compound, symmetry, system, theory, remark, result, expt.
Zn2SnO4, P4122, "B on O's site, on the 8d site with 2 Zn + 2 Sn neighbours at a mean 2.11 Å", DD-RSH-CAM, a lower state may be missing; an unsure finite-size correction; the host's gap may be too wide, transition level (+3/+5) above Ev 2.58 eV; transition level (+3/+5) below Ec 2.20 eV, -
cubic ordered ZnSe0.25S0.75, P-43m, "Re(Zn), atomically ordered alloy", DD-RSH-CAM, "spin-orbit coupling matters here, and is left out; less sure for a partly filled d or f shell", triple donor level (+2/+3) above Ev 0.36 eV; triple donor level (+2/+3) below Ec 3.35 eV; double donor level (+1/+2) above Ev 0.97 eV; double donor level (+1/+2) below Ec 2.74 eV; donor level (0/+1) above Ev 1.94 eV; donor level (0/+1) below Ec 1.77 eV, -
m-hafnium(IV) oxide, -, "N(O)-Ta(Hf), O site type: 3 × Hf at mean 2.08 Å, spin polarization 0 μB at q = +2 and 1 μB at q = +1", HSE, one charge is never the lowest (negative U), double donor level (+1/+2) above Ev 1.50 eV; double donor level (+1/+2) below Ec 4.22 eV, -
additional cobalt atom in the amorphous GeS2 matrix, -, mean over the most stable site of each cell, PBEsol on r2SCAN geometries, not checked against measurements; a learned potential made the glass; the guest binds to a flaw of the glass in some cells; this method may prefer other sites; charge or spin leaves the guest in some cells; inside a band, donor level (0/+1) above Ev -0.03 eV, -
cubic ordered Mg0.75Cd0.25Te, P-43m, "Ru(i), atomically ordered alloy", DD-RSH-CAM, "a lower state may be missing; spin-orbit coupling matters here, and is left out; less sure for a partly filled d or f shell; this method missed its lab check", donor level (0/+1) above Ev 2.13 eV; donor level (0/+1) below Ec 1.22 eV, -
orthorhombic Si2CN4 (silicon carbodiimide nitride), Aea2, Ca(Si), DD-RSH-CAM, the carriers may be the host's own; a charge may not be stable, transition level (+1/+4) above Ev 1.27 eV; transition level (+1/+4) below Ec 6.19 eV, -
cubic ordered AlSb0.125As0.875, F-43m, "P(i), atomically ordered alloy", r2SCAN with HSE06 band edges + a polaron self-interaction correction, a lower state may be missing; may be too deep; a charge may not be stable, donor level (0/+1) above Ev 0.82 eV; donor level (0/+1) below Ec 0.84 eV; acceptor level (−1/0) above Ev 0.90 eV; acceptor level (−1/0) below Ec 0.75 eV, -
Dy2O3, Ia-3, interstitial Pd, G₀W₀@r2SCAN + r2SCAN relaxation energies, a lower state may be missing; less sure for a partly filled d or f shell; an unsure finite-size correction; the host's gap may be too narrow; not converged with the cell's size; not checked against measurements, transition level (+3/+4) above Ev 0.78 eV, -
rutile TiO2, P42/mnm, Ga on Ti's site, r2SCAN with HSE06 band edges, the host's gap is unsure; the carriers probably lie mostly on the host's atoms; this method missed its lab check, transition level (−1/+1) above Ev 0.26 eV; transition level (−1/+1) below Ec 3.12 eV, -
"1T-ZrSe2 (monolayer, free-standing), defect: Se adatom", -, -, HSE, one charge is never the lowest in HSE06 (negative U); such values missed their lab check, acceptor level (−1/0) above Ev 1.29 eV; acceptor level (−1/0) below Ec -0.08 eV; double acceptor level (−2/−1) above Ev 1.17 eV; double acceptor level (−2/−1) below Ec 0.04 eV, -
monoclinic ZrO2, P21/c, "Tc on Zr's site, net spin 3 μB at charge 0 and 2 μB at charge -1", HSE, -, acceptor level (−1/0) above Ev 3.90 eV; acceptor level (−1/0) below Ec 1.39 eV, -
zinc-blende gallium monophosphide, -, "Co(Ga), M_tot = 2 μ_B at q = 0, M_tot = 3 μ_B at q = -1", DD-r2SCAN, depends on the cell's size, acceptor level (−1/0) above Ev 0.25 eV; acceptor level (−1/0) below Ec 2.10 eV, "GaP (F-43m): defect level above the valence band = 0.41 eV (for Co, deep acceptor), defect level below the conduction band = 0.33 eV (for Co, acceptor, one of two levels)"